Task: estimate the r2SCAN-D4/SMD//B3LYP-D4 result for the Ge–Si oxidation reaction between HO2⁻ and the GeF3–SiH3 molecular cluster model of SiGe in aqueous solution (3 additional explicit water molecules, 1 M etchant, stepwise oxidation) (remark: this method missed its lab check; the change with temperature is unreliable; another path, with a much lower barrier, may be taken instead; a deeper minimum may come first, from which it would be higher; ωB97M-V's barriers for Ge and SiGe are far above those from measured etch rates).
Answer: log10 of the Eyring rate per bond in s⁻¹ (80 °C, 1 mol/L of etchant) 9.5